DFT results

Task: estimate the HSE06 result for CuZn2AlS4 in No. 111.
Answer: magnetization M 0.0 μ_B/atom